Computed values

## initially bare monoclinic HfO2(-111), then modified (O replaced by 2 Br: 3.1 per nm²), recoil ejection of HfBr2 from the surface, kick along the outward normal to the group HfBr2 as a whole with ligands that it shared with its neighbours, which has 4 Hf-O and 3 Br-Hf bonds to the surface and whose Hf lies 2.50 Å below the highest atom, 1.31 nm² cell at 0 K, one trajectory after a recoil of 30.62 eV, the departing fragment being the kicked atoms with any ligands that hung on them, less any that have broken away
r2SCAN molecular dynamics results
μ of the departing fragment within its integration spheres at 13.89 fs: 0.00 μ_B
μ of the departing fragment within its integration spheres at 25.18 fs: 0.00 μ_B
μ of the departing fragment within its integration spheres at 39.43 fs: 0.00 μ_B
μ of the departing fragment within its integration spheres at 54.51 fs: 0.00 μ_B
μ of the departing fragment within its integration spheres at 70.46 fs: 0.00 μ_B
μ of the departing fragment within its integration spheres at 90.18 fs: 0.00 μ_B

## *RuO<sub>4</sub> → *RuO<sub>3</sub> + *O on CH<sub>3</sub>*-precovered Ru(0001), 5.9 CH<sub>3</sub>* nm⁻², in-plane cell area 1.02 nm²
optB88-vdW//rev-vdW-DF2 results
remark: the same calculation in rev-vdW-DF2 missed its lab check on clean surfaces' barriers; an adsorbed state may be short-lived; it may split as it lands
forward activation barrier from the adsorbed reactant: 0.04 eV

## OH⁻-induced splitting of Ga(OH)<sub>2</sub>(H<sub>2</sub>O)-AsH<sub>2</sub> (GaAs model cluster) at its Ga–As bond under aqueous conditions, no extra explicit waters, [etchant] = 1 mol/L, by hydrolysis
LC-ωPBE-D3(BJ)/SMD//B3LYP-D4 results
remark: this method missed its lab check; the change with temperature is unreliable; the metal has fewer neighbors than in many solids, so may react far more easily than its film; the metal may hold too few waters; with so few waters the barrier may be far off; ωB97M-V's barriers on metals are below measured ones
base-10 logarithm of the per-bond Eyring rate in s⁻¹ at 80 °C and an etchant concentration of 1 mol L⁻¹: -2.4

## β-gallia, Sr<sub>Ga</sub>, charge +1, spin 1, on the Ga site with 6 O at a mean 2.00 Å, about Cs symmetry, nucleus: O with 2 Ga at 1.89 to 2.07 Å and 1 Sr at 2.39 Å, with the most spin, mean of 2 alike
PBEsol on HSE06 geometries results
remark: a lower, rearranged state exists
Fermi contact hyperfine coupling a<sub>iso</sub> of ¹⁷O: -28.0 MHz
anisotropic part b of the ¹⁷O hyperfine interaction (A∥ = a<sub>iso</sub> + 2b): -35.9 MHz
¹⁷O quadrupolar coupling constant C<sub>Q</sub>: -6.45 MHz
∫(ρ↑ − ρ↓) dV over the atom's Voronoi cell: 0.483 electrons

## amorphous GeS2, reaction S-S + NH3 → S-NH2 + H-S of one molecule with one S-S bond, at one 2.05 Å bond picked for a low transition state and for a low product, with the attacked S bonded to 1 S and 1 Ge, and the leaving S to 1 S and 1 Ge at an angle of 104° to the bond
r2SCAN+rVV10 results
remark: this method missed its lab check on reaction energies; a learned potential made the glass; other bonds change too
Δ<sub>r</sub>G at 25 °C and gas partial pressures of 1 bar each: 0.03 eV
Δ<sub>r</sub>G at 400 °C and gas partial pressures of 1 bar each: 0.62 eV
Δ<sub>r</sub>G at 900 °C and gas partial pressures of 1 bar each: 1.37 eV

## ordered Hf<sub>0.5</sub>Zr<sub>0.5</sub>O<sub>2</sub> (Pc), S<sub>O</sub>, O site, 2 Hf + 1 Zr neighbours at a mean 2.11 Å, net moment 0 μB at charge +2 and 1 μB at charge +1, metastable form at charge +1
DD-r2SCAN results
remark: one charge is never the lowest (negative U)
charge-state transition level (+2/+1) referenced to the VBM: 2.66 eV
charge-state transition level (+2/+1) under the CBM: 3.67 eV

## O-deficient site (V_O) with added N close to the a-HfO<sub>2</sub>/a-InGaZn<sub>4</sub>O<sub>7</sub> interface, d<sub>int</sub> = 0.2 Å (in a-HfO<sub>2</sub>, from interface #1)
HSE06 hybrid DFT results
remark: one site in one model; the defect moves or rebonds away from this site; a lower structure may be missing; includes a wider rearrangement of the stack; not checked against measurements
dissociation energy for release of a free N atom, defect charge q = +2 in both initial and final states: 2.19 eV
binding energy with respect to atomic N (positive = exothermic binding) at E<sub>F</sub> = E<sub>C</sub> of amorphous InGaZn<sub>4</sub>O<sub>7</sub>: 2.27 eV

## Mn diffusion along the Σ3(112)[1-10] symmetric tilt GB in bcc Mo
GGA-PBEsol results
remark: the same calculation in r2SCAN missed its lab check
energy of substitutional Mn relative to the lowest-energy Mn configuration there: 0.00 eV
relative energy of the substitutional Mn–vacancy pair on Mo sites, referenced to the most stable Mn state there: 2.70 eV
relative stability of the Mn interstitial/interstitialcy (energy above the lowest-energy Mn state there): 2.97 eV

## SiH2Cl2 adsorbed on bare monoclinic ZrO2(001), coverage 0.93 per nm², intact
rev-vdW-DF2//r2SCAN+rVV10 results
remark: not checked against measurements; the surface is metastable, as it has a lower form; at best metastable, as a reacted form is lower in r2SCAN+rVV10; a bond of the surface opens
adsorption energy (negative if bound): -1.88 eV

## hydroxylated rutile SnO<sub>2</sub>(110) with 4.7 terminal OH and 4.7 bridging OH per nm², reaction O-In(acac)2* + H2O → O-In(OH)(acac)* + Hacac (co-reactant's ligand exchange; following O-H* + In(acac)3 → O-In(acac)2* + Hacac; the grafted In is bonded to one O and one OH of the surface), A = 1.29 nm² per surface cell
rev-vdW-DF2//r2SCAN+rVV10 results
remark: not checked against measurements; sensitive to the slab's thickness
adsorption energy prior to reaction, negative for binding: -0.73 eV
reaction energy from separated reactants to separated products, best site found: 0.35 eV

## 3C-carborundum, Va<sub>C</sub>, M<sub>tot</sub> = 0 μ_B at q = +2, M<sub>tot</sub> = 1 μ_B at q = +1
DD-r2SCAN results
remark: such values missed their lab check
PL band width W(0 K) for hole capture by the +1 state: 0.43 eV

## amorphous ternary oxide containing indium and zinc in a mole ratio of 1 to 5, Zn atom (bonded to 4 O at 1.96 to 2.01 Å), quenched structure 6, no defects
HSE06 on r2SCAN geometries results
remark: such values missed their lab check; a learned potential made the glass
⁶⁷Zn NQCC (C_Q): 14.4 MHz